Simulation summary

Q: What does r2SCAN+rVV10 give for a single Bi_ad on Si(111) with all top-layer Si atoms singly H-terminated (remark: it has partly or wholly broken a bond of the surface)?
A: The shortest adatom–H bond length at the global-minimum site is 1.80 Å, the adsorption height at the most stable site, measured from the clean surface's topmost atom is 1.19 Å, the QTAIM (Bader) charge at the minimum-energy site is 0.34 e and the adatom local spin magnetic moment, magnitude, by Hirshfeld analysis at the energetically most favorable site is 0.86 μB.

Task: estimate the r2SCAN+rVV10 result for a shorted PbZr₀.₅Ti₀.₅O₃-based FeCAP (P4mm phase, (001) orientation) with Rh(001) electrodes (17 cation planes thick, ending in (Zr,Ti)O2, ordered alloy, fcc Rh strained to fit the film, abrupt single-domain model, planes counted from the interface that the polarization points away from) (remark: not checked against measurements; the electrode is strained by up to 6.0%).
Answer: layer-projected DOS at the Fermi energy, cation layer 13 0.00016 per eV per cation, layer-projected DOS at the Fermi energy, cation layer 14 0.00053 per eV per cation, layer-projected DOS at the Fermi energy, cation layer 15 0.0047 per eV per cation, layer-projected DOS at the Fermi energy, cation layer 16 0.016 per eV per cation and layer-projected DOS at the Fermi energy, cation layer 17 0.13 per eV per cation

Task: estimate the PBEsol on rescaled r2SCAN geometries result for C trapped at a vacancy in Re (space group P63/mmc) (remark: not checked against measurements).
Answer: common logarithm of the vacancy content per matrix atom that puts half of the C in C–vacancy complexes at 100 °C -8.7, common logarithm of the vacancy content per matrix atom that puts half of the C in C–vacancy complexes at 400 °C -5.3 and common logarithm of the vacancy content per matrix atom that puts half of the C in C–vacancy complexes at 800 °C -3.7

Q: What does r2SCAN+rVV10 give for a Pbcn Hf₀.₅Zr₀.₅O₂ (100) slab in vacuum (6 cation layers) (alternating Hf/Zr planes, 2 F substituting for each of 1 O per 30 Å² per side, indexed to a 4.9 × 5.7 × 5.2 Å cell) (remark: the same calculation in HSE06 missed its lab check; the k-mesh can miss a band edge)?
A: The ionization energy from the bulk VBM averaged over both surfaces is 8.69 eV.